Calculated properties

| formula | symmetry | case | theory | remark | result | lab value |
|---|---|---|---|---|---|---|
| FeNaAs | P4/nmm | Hf atom occupying a Na lattice site, substitution level 1/8 | WC | - | density of states N(E) averaged over approximately EF ± 0.4 eV 0.686 states/eV per atom; cell spin magnetic moment 0.000 μB; highest spin magnetic moment among all atomic sites 2.173 μB | - |
| BaPI(0 1 0) surface | Cc | t_film = 10.2 Å | r²SCAN | doubtful: the cells may differ in a second way, such as a distortion that only some of them made, so their differences needn't come from the stated change | work function 4.2 eV | - |
| NiSi2 | - | slab model of the (111) surface, thickness: approx. 12 Å | WC | - | density of states N(E) averaged over approximately EF ± 0.2 eV 0.302 states/eV per atom | - |
| ordered Cd0.75Zn0.25Te | Amm2 | neutral vacancy on the Zn sublattice, 32-atom simulation cell | LDA | - | calculated max. energy gap near EF 0.712 eV; calculated HOMO-LUMO gap 0.000 eV | - |
| Ga3AlSb4 | Pm | In substituting for Al (site 1 of 2), 1 in 4 | MACE-MPA-0 (machine-learned potential) | - | ΔE_sub 0.2 eV | - |
| ordered SrClBr0.5I0.5(11-20) surface | R3m | t_film = 9.6 Å | HSE06@PBE | - | calculated energy band gap 4.7 eV | - |
| ordered Sn0.5Ge0.5Se0.5Te0.5(11-20) surface | R3m | t_film = 8.3 Å | HSE03 | - | calculated direct gap Eg,dir 0.980 eV | - |
| NbAl | Cmmm | (010) surface, 12.9 Å film | r²SCAN+rVV10 | - | calculated energy band gap 0.0 eV | - |
| ZnO | P42/mnm | (100) surface, 11.0 Å film | HSE06@PBE | - | calculated direct gap Eg,dir 2.724 eV | bulk ZnO (P63mc): band gap = 3.3 eV (298 K) |
| ordered InP0.5As0.5 | P-4m2 | - | PBE | - | Hill shear modulus 27.58 GPa; polycrystalline Young's modulus (Hill) 70.56 GPa; elastic stiffness c11 95.86 GPa; elastic stiffness c12 23.04 GPa; elastic stiffness c13 41.05 GPa; elastic stiffness c33 77.77 GPa | - |
| Al3NPAs | P3m1 | Si atom occupying a P lattice site, substitution level 1/4 | r²SCAN | - | ΔE_sub 2.7 eV | - |
| CuHfGe(0 0 1) surface | I4/mmm | t_film = 6.7 Å | PBEsol | - | density of states N(E) averaged over approximately EF ± 0.2 eV 0.363 states/eV per atom | - |
| vacancy-ordered double perovskite SnCs2I6(1 1 1) surface | - | t_film = 13.9 Å | PBE | - | conduction band minimum below the vacuum level 5.2 eV | - |
| B2 FeRh | Pm-3m | (110) surface, 12.6 Å film | PBEsol | - | avg. NN distance rNN 2.539 Å; slab thickness between the outermost nuclei 10.60 Å; separation of the closest pair of atoms 2.478 Å | - |
| ordered Hf0.5Zr0.5N | Pmma | - | r²SCAN | - | formation energy -2.0 eV/atom | - |
| In6Ga2Te7S | Amm2 | - | r²SCAN | - | atomic volume 31 Å³/atom | - |
| TaZrCu | I4mm | - | r²SCAN | - | density of states N(E) averaged over approximately EF ± 0.4 eV 0.846 states/eV per atom | - |
| PtHfS4 | P2/m | two-dimensional (2D) nanosheet, 3-layer stack | optB88-vdW | doubtful: the cells may differ in a second way, such as a distortion that only some of them made, so their differences needn't come from the stated change | calculated direct gap Eg,dir 1.022 eV | - |
| ordered Ga0.5Al0.5Sb0.75As0.25 | Fmm2 | - | PBEsol | - | atomic volume 27 Å³/atom | - |
| ordered Sr0.75Ca0.25Si2 | R32 | neutral vacancy on the Si sublattice (site 1 of 2), 24-atom supercell, referenced to the pure elements | PBE | - | defect formation enthalpy ΔHf 1.1 eV | - |
| HgCdBeSe3(11-20) surface | P3m1 | t_film = 6.1 Å | LDA | doubtful: it includes the strain energy of another functional's geometry | surface formation energy 0.4 J/m2 | - |
| MnTe2(0 0 1) surface | Pa-3 | t_film = 12.8 Å | LDA | - | density of states N(E) averaged over approximately EF ± 0.2 eV 0.602 states/eV per atom; spin polarization near the Fermi level 6.06 %; highest spin magnetic moment among all atomic sites 3.490 μB | - |
| CdTeMoO6 | P-421m | sheet, 1 layer | PBE0@PBE | - | calculated energy band gap 5.3 eV | bulk CdTeMoO6 (tetragonal, P-421m): band gap = 3.59 eV |
| CuGaS2 | Pmn21 | (100) surface, 7.5 Å film | PBE+D3 | doubtful: it includes the strain energy of another functional's geometry | surface formation energy 0.6 J/m2 | - |